PBEsol run on Ga5InP3As3 [Pm] finished: electron effective mass = 0.06 m_e
LAK run on GaInSe3 [P6_3/mmc] (remark: doubtful: the gap is so narrow that the bands may be crossed or inverted) finished: calculated smallest direct gap = 0.476 eV
PBE+D3 run on HgCdSe2 [P3m1], ε_biax = -1.5% in the (11-20) plane (remark: without LO-TO splitting) finished: ω_max(Γ) = 186 cm⁻¹
rev-vdW-DF2 run on manganous chloride [C2/m], ε_[100] = -1%, uniaxial finished: mean atomic volume = 22.0 Å³/atom